DFT results

In4Ga3AlSe8 (P-42m, #111), Vac_Se^{0} (next to 2 Ga), supercell of 32 atoms / DFT (r2SCAN) / average outward displacement of the defect's nearest neighbors: -0.249 angstrom / largest atomic shift in the host crystal: 0.307 angstrom
Y2PdGa7 (P-4m2, #115), Vac_Ga^{0} (site 5 of 5), supercell of 30 atoms / DFT (r2SCAN) (remark: doubtful: a label or description may not fit the structure that was computed) / average outward displacement of the defect's nearest neighbors: -0.549 angstrom
Ti2W (I4/mmm, #139), Ti_W^{0}, supercell of 27 atoms / DFT (r2SCAN) / average outward displacement of the defect's nearest neighbors: 0.092 angstrom / largest atomic shift in the host crystal: 0.105 angstrom
Ni9AlGe2 (P4/mmm, #123), Vac_Al^{0}, supercell of 48 atoms / DFT (r2SCAN) / average outward displacement of the defect's nearest neighbors: -0.039 angstrom / largest atomic shift in the host crystal: 0.043 angstrom
ScHfPd6 (P63/mmc), neutral Sc-on-Pd antisite (site 2 of 2), 32-atom cell / DFT (r2SCAN) / average outward displacement of the defect's nearest neighbors: 0.025 angstrom / largest atomic shift in the host crystal: 0.203 angstrom
Si8CGe7 (Cm, #8), Ge_Si^{0} (site 2 of 6), supercell of 32 atoms / DFT (r2SCAN) / average outward displacement of the defect's nearest neighbors: 0.056 angstrom / largest atomic shift in the host crystal: 0.064 angstrom
CaSiF6 (R-3, #148), Vac_Si^{0}, supercell of 32 atoms / DFT (r2SCAN) / average outward displacement of the defect's nearest neighbors: 0.043 angstrom / largest atomic shift in the host crystal: 0.568 angstrom
CoAlSi (F-43m, #216), Co_Al^{0}, supercell of 24 atoms / DFT (r2SCAN) / average outward displacement of the defect's nearest neighbors: -0.119 angstrom / largest atomic shift in the host crystal: 0.119 angstrom
Zr3Ti3Ge2Si (P31m, #157), Vac_Ti^{0}, supercell of 27 atoms / DFT (r2SCAN) / average outward displacement of the defect's nearest neighbors: -0.016 angstrom / largest atomic shift in the host crystal: 0.158 angstrom
BiCrF6 (R-3, #148), Bi_Cr^{0}, supercell of 32 atoms / DFT (r2SCAN) / average outward displacement of the defect's nearest neighbors: 0.235 angstrom / largest atomic shift in the host crystal: 0.631 angstrom
In2Ga2SeTe3 (P3m1), neutral Ga-on-In antisite (site 2 of 2), 32-atom cell / rev-vdW-DF2 / average outward displacement of the defect's nearest neighbors: -0.139 angstrom / largest atomic shift in the host crystal: 0.189 angstrom
WTi3Mo2C6 (C2/m, #12), Vac_C^{0} (next to 1 Mo, 3 Ti and 2 W), supercell of 36 atoms / DFT (r2SCAN) / average outward displacement of the defect's nearest neighbors: 0.100 angstrom / largest atomic shift in the host crystal: 0.115 angstrom